| compound | symmetry | system | theory | result |
|---|---|---|---|---|
| ordered HgS₀.₅Te₀.₅ | P4̄m2 | P_S, under -0.5% of biaxial strain in the (001) plane, 1 in 8 | GGA-PBE | substitution energy 0.89 eV |
| PbGe | F4̄3m | (110)-oriented surface, 6.8 Å film | GGA-PBE | surface energy 0.47 J/m² |